| Formula | Case | Theory | Remark | Result |
|---|---|---|---|---|
| amorphous gallium-zinc oxide (1:2 Ga:Zn) | Zn atom (bonded to 4 O at 1.95 to 2.04 Å), sample 4, generated by quenching, no defect introduced | r2SCAN with semicore states | such values missed their lab check; a learned potential made the glass | C_Q (e²qQ/h) of ⁶⁷Zn -17.1 MHz |
| amorphous indium-zinc oxide (2:1 In:Zn) | Zn atom (bonded to 4 O; 3.64 Å from the defect) at interstitial H (charge -1; as a hydroxyl; nearest metals Zn at 2.4 Å, In at 2.8 Å, In at 2.9 Å, In at 3.0 Å and In at 3.1 Å) | HSE06 on r2SCAN geometries | such values missed their lab check; a learned potential made the glass; metals trap two of the electrons, and in HSE06 such forms are almost never as stable as charge +1; the sign means little, as η is near 1 | C_Q (e²qQ/h) of ⁶⁷Zn -22.9 MHz |
| amorphous Ga-Zn oxide (Ga:Zn = 2:1) | Zn atom (bonded to 4 O; 2.88 Å from the defect) at interstitial H (charge -1; as a hydroxyl; nearest metals Zn at 2.3 Å, Ga at 2.4 Å, Zn at 2.9 Å, Ga at 2.9 Å and Ga at 3.1 Å) | r2SCAN meta-GGA | such values missed their lab check; a learned potential made the glass; metals trap two of the electrons; includes a lasting rearrangement of the glass | C_Q (e²qQ/h) of ⁶⁷Zn -25.9 MHz; EFG asymmetry parameter η 0.62 |
| amorphous In-Ga-Zn oxide (In:Ga:Zn = 1:2:1) | Zn atom (bonded to 3 O and 1 H; to 4 O without the defect; 1.78 Å from the defect) at an O vacancy holding one H (charge +1; as H on metal; the missing O was bonded to 1 In, 1 Ga and 1 Zn; nearest metals Zn at 2.0 Å, Ga at 2.0 Å, In at 2.9 Å, Ga at 3.1 Å and Ga at 3.2 Å) | HSE06 on r2SCAN geometries | such values missed their lab check; a learned potential made the glass | C_Q (e²qQ/h) of ⁶⁷Zn 16.8 MHz |
| amorphous gallium-zinc oxide (1:5 Ga:Zn) | Zn atom (bonded to 4 O; 3.72 Å from the defect) at an O vacancy holding one H (charge +1; as H on metal; the missing O was bonded to 2 Ga and 1 Zn; nearest metals Ga at 1.7 Å, Zn at 2.0 Å, Ga at 2.9 Å, Zn at 3.1 Å and Ga at 3.4 Å) | r2SCAN meta-GGA | such values missed their lab check; a learned potential made the glass | C_Q (e²qQ/h) of ⁶⁷Zn 27.5 MHz; EFG asymmetry parameter η 0.38 |
| amorphous In-Ga-Zn oxide (In:Ga:Zn = 1:1:2) | Zn atom (neighbours O at 1.89, 1.91, 1.98 and 2.38 Å; nearest metal Ga at 2.79 Å; 2.49 Å from the defect) at an O vacancy (charge +2; the missing O was bonded to 4 Zn; nearest metals Zn at 2.2 Å, Zn at 2.5 Å, Zn at 2.6 Å, Ga at 3.3 Å and Ga at 3.6 Å) | LAK on r2SCAN geometries | such values missed their lab check; a learned potential made the glass | C_Q (e²qQ/h) of ⁶⁷Zn 42.4 MHz; EFG asymmetry parameter η 0.39 |
| amorphous gallium-zinc oxide (1:1 Ga:Zn) | Zn atom (bonded to 4 O at 1.85 to 2.14 Å), sample 7, generated by quenching, no defect introduced | LAK on r2SCAN geometries | such values missed their lab check; a learned potential made the glass | C_Q (e²qQ/h) of ⁶⁷Zn 37.8 MHz |
| amorphous indium-zinc oxide (1:5 In:Zn) | Zn atom (bonded to 4 O at 1.94 to 2.04 Å), sample 4, generated by quenching, no defect introduced | LAK on r2SCAN geometries | such values missed their lab check; a learned potential made the glass | C_Q (e²qQ/h) of ⁶⁷Zn -8.7 MHz |
| non-crystalline In–Ga–Zn oxide with [In]:[Ga]:[Zn] = 1:4:1 | Zn atom (bonded to 4 O; 3.65 Å from the defect) at an O vacancy holding one H (charge +1; as H on metal; the missing O was bonded to 2 Ga and 1 Zn; nearest metals Ga at 1.9 Å, Ga at 1.9 Å, Zn at 2.3 Å, Zn at 3.6 Å and Zn at 3.7 Å) | LAK on r2SCAN geometries | such values missed their lab check; a learned potential made the glass | C_Q (e²qQ/h) of ⁶⁷Zn 41.7 MHz |
| non-crystalline In–Ga–Zn oxide with [In]:[Ga]:[Zn] = 5:1:6 | Zn atom (bonded to 5 O; to 4 O without the defect; 3.99 Å from the defect) at an O vacancy holding one H (charge +1; as H on metal; the missing O was bonded to 2 In and 1 Ga; nearest metals Ga at 1.8 Å, In at 2.5 Å, In at 2.5 Å, Zn at 3.2 Å and In at 3.6 Å) | r2SCAN meta-GGA | such values missed their lab check; a learned potential made the glass | C_Q (e²qQ/h) of ⁶⁷Zn -11.3 MHz; EFG asymmetry parameter η 0.89 |
| amorphous InGaZnO4 of low density (4.75 g/cm³) | Zn atom (neighbours O at 1.96, 1.96 and 2.15 Å; H at 1.73 Å; nearest metal Zn at 2.63 Å; 1.73 Å from the defect) at an O vacancy with one H 4.3 Å away (charge +1; as H on metal; the missing O was bonded to 2 In and 1 Ga; the metals nearest to the vacant site are Ga at 1.9 Å, In at 2.4 Å, In at 2.9 Å, Zn at 3.3 Å and Zn at 4.0 Å) | LAK on r2SCAN geometries | such values missed their lab check; a learned potential made the glass | C_Q (e²qQ/h) of ⁶⁷Zn 20.9 MHz; EFG asymmetry parameter η 0.75 |
| non-crystalline In–Ga–Zn oxide with [In]:[Ga]:[Zn] = 5:1:3 | Zn atom (bonded to 4 O; 3.15 Å from the defect) at an O vacancy holding one H (charge -1; as H on metal; the missing O was bonded to 4 In; nearest metals In at 1.7 Å, In at 1.8 Å, In at 2.2 Å, In at 2.4 Å and Zn at 3.2 Å) | r2SCAN meta-GGA | such values missed their lab check; a learned potential made the glass; it may ionize in a larger cell; metals trap two of the electrons, and in HSE06 such forms are almost never as stable as charge +1 | C_Q (e²qQ/h) of ⁶⁷Zn 15.7 MHz; EFG asymmetry parameter η 0.47 |
| amorphous In-Ga-Zn oxide (In:Ga:Zn = 2:1:3) | Zn atom (neighbours O at 1.95, 1.96 and 2.00 Å; H at 1.66 Å; nearest metal Zn at 2.76 Å; 1.66 Å from the defect) at an O vacancy holding one H (charge +1; as H on metal; the missing O was bonded to 1 Ga and 3 Zn; nearest metals Zn at 1.8 Å, Zn at 2.0 Å, Zn at 2.3 Å, Ga at 2.9 Å and Zn at 3.4 Å) | HSE06 on r2SCAN geometries | such values missed their lab check; a learned potential made the glass | C_Q (e²qQ/h) of ⁶⁷Zn 9.6 MHz; EFG asymmetry parameter η 0.68 |
| amorphous indium-zinc oxide (1:2 In:Zn) | Zn atom (bonded to 4 O; 2.41 Å from the defect) at two interstitial H from a split H2 (charge 0; as one H on metal and a hydroxyl; the metals nearest to either H are Zn at 1.6 Å, Zn at 2.4 Å, Zn at 2.4 Å, Zn at 2.5 Å and In at 2.6 Å) | HSE06 on r2SCAN geometries | such values missed their lab check; a learned potential made the glass | C_Q (e²qQ/h) of ⁶⁷Zn 19.8 MHz |
| amorphous In-Zn oxide (In:Zn = 1:3) | Zn atom (bonded to 5 O at 2.02 to 2.10 Å), defect-free, quenched sample 7 | r2SCAN with semicore states | such values missed their lab check; a learned potential made the glass | C_Q (e²qQ/h) of ⁶⁷Zn 18.0 MHz |
| amorphous gallium-zinc oxide (5:1 Ga:Zn) | Zn atom (bonded to 4 O; 3.19 Å from the defect) at interstitial H (charge -1; as H on metal; nearest metals Ga at 1.5 Å, Zn at 2.1 Å, Ga at 2.5 Å, Ga at 2.8 Å and Ga at 2.9 Å) | LAK on r2SCAN geometries | such values missed their lab check; a learned potential made the glass; usually not the lowest form at this charge | C_Q (e²qQ/h) of ⁶⁷Zn 10.0 MHz |
| amorphous In-Ga-Zn oxide (In:Ga:Zn = 2:1:2) | Zn atom (bonded to 4 O; 2.98 Å from the defect) at interstitial H (charge +1; as a hydroxyl; nearest metals In at 2.5 Å, In at 2.5 Å, In at 2.7 Å, Zn at 3.0 Å and In at 3.3 Å) | r2SCAN meta-GGA | such values missed their lab check; a learned potential made the glass | C_Q (e²qQ/h) of ⁶⁷Zn 24.5 MHz; EFG asymmetry parameter η 0.13 |
| non-crystalline In–Ga–Zn oxide with [In]:[Ga]:[Zn] = 10:1:1 | Zn atom (bonded to 4 O and 1 H; to 5 O without the defect; 1.87 Å from the defect) at an O vacancy with one H 3.6 Å away (charge -1; as H on metal; the missing O was bonded to 3 In and 1 Zn; the metals nearest to the vacant site are In at 1.7 Å, In at 2.0 Å, In at 2.3 Å, In at 3.5 Å and In at 3.9 Å) | LAK on r2SCAN geometries | such values missed their lab check; a learned potential made the glass; it may ionize in a larger cell; metals trap two of the electrons, and in HSE06 such forms are almost never as stable as charge +1 | C_Q (e²qQ/h) of ⁶⁷Zn 12.5 MHz |
| non-crystalline In–Ga–Zn oxide with [In]:[Ga]:[Zn] = 2:3:1 | Zn atom (bonded to 5 O at 1.86 to 2.22 Å), sample 7, generated by quenching, no defect introduced | r2SCAN with semicore states | such values missed their lab check; a learned potential made the glass | C_Q (e²qQ/h) of ⁶⁷Zn -32.0 MHz |
| non-crystalline In–Ga–Zn oxide with [In]:[Ga]:[Zn] = 4:1:1 | Zn atom (bonded to 4 O; 3.98 Å from the defect) at an O vacancy with one H 2.9 Å away (charge -1; as H on metal; the missing O was bonded to 3 In and 1 Zn; the metals nearest to the vacant site are In at 1.9 Å, In at 2.1 Å, Zn at 2.2 Å, In at 2.2 Å and In at 3.6 Å) | r2SCAN meta-GGA | such values missed their lab check; a learned potential made the glass; it may ionize in a larger cell; metals trap two of the electrons, and in HSE06 such forms are almost never as stable as charge +1 | C_Q (e²qQ/h) of ⁶⁷Zn -15.7 MHz; EFG asymmetry parameter η 0.56 |
| amorphous In-Ga-Zn oxide (In:Ga:Zn = 3:1:1) | Zn atom (bonded to 4 O; 3.86 Å from the defect) at an O vacancy holding one H (charge +1; as H on metal; the missing O was bonded to 2 In and 2 Zn; nearest metals Zn at 1.9 Å, Zn at 1.9 Å, In at 2.1 Å, In at 2.5 Å and Zn at 3.7 Å) | r2SCAN meta-GGA | such values missed their lab check; a learned potential made the glass | C_Q (e²qQ/h) of ⁶⁷Zn 20.3 MHz; EFG asymmetry parameter η 0.57 |
| amorphous indium-zinc oxide (1:1 In:Zn) | Zn atom (bonded to 4 O; 3.44 Å from the defect) at interstitial H (charge -1; as a hydroxyl; nearest metals Zn at 2.5 Å, Zn at 2.6 Å, Zn at 2.7 Å, In at 2.9 Å and Zn at 3.2 Å) | r2SCAN meta-GGA | such values missed their lab check; a learned potential made the glass; it may ionize in a larger cell; metals trap two of the electrons, and in HSE06 such forms are almost never as stable as charge +1 | C_Q (e²qQ/h) of ⁶⁷Zn 14.0 MHz; EFG asymmetry parameter η 0.13 |
| non-crystalline In–Ga–Zn oxide with [In]:[Ga]:[Zn] = 1:3:6 | Zn atom (neighbours O at 1.96, 1.98 and 2.05 Å; H at 1.58 Å; nearest metal Zn at 2.87 Å; 1.58 Å from the defect) at interstitial H (charge -1; as H on metal; nearest metals Zn at 1.6 Å, In at 2.2 Å, Zn at 2.6 Å, Ga at 2.7 Å and Ga at 3.1 Å) | LAK on r2SCAN geometries | such values missed their lab check; a learned potential made the glass; usually not the lowest form at this charge; includes a lasting rearrangement of the glass | C_Q (e²qQ/h) of ⁶⁷Zn 24.9 MHz; EFG asymmetry parameter η 0.50 |
| amorphous In-Ga-Zn oxide (In:Ga:Zn = 1:1:4) | Zn atom (bonded to 4 O; 2.85 Å from the defect) at an O vacancy (charge +2; the missing O was bonded to 1 In, 1 Ga and 2 Zn; nearest metals Zn at 2.6 Å, In at 2.6 Å, Ga at 2.7 Å, Zn at 2.8 Å and Ga at 3.2 Å) | LAK on r2SCAN geometries | such values missed their lab check; a learned potential made the glass | C_Q (e²qQ/h) of ⁶⁷Zn -24.3 MHz |